Simulation summary

InSbSTe₂, isolated sheet | r²SCAN (remark: doubtful) | electron affinity 5.09 eV
GeS, isolated sheet | PBEsol | electron affinity 3.34 eV
InGaTe2, sheet | PBEsol (remark: doubtful) | electron affinity 3.90 eV
ZrHfS₄, isolated sheet, uniaxial strain ε_xx = +1.2%, x ∥ shortest lattice vector | HSE06@PBE | electron affinity 4.80 eV
Mo₂SeS₃, isolated sheet, uniaxially strained by +1.6% along a shortest lattice vector, transverse dimensions unchanged | PBEsol | electron affinity 4.18 eV
GeBiSbTe₄, isolated sheet, uniaxially strained by +3% along a shortest lattice vector, transverse dimensions unchanged | r²SCAN (remark: doubtful: the k-points may have missed a band edge, or a crossing of bands) | electron affinity 4.45 eV
WS₂, isolated sheet | HSE06 | electron affinity 3.98 eV
GaSnSbSe₄, isolated sheet | PBE (remark: doubtful) | electron affinity 4.58 eV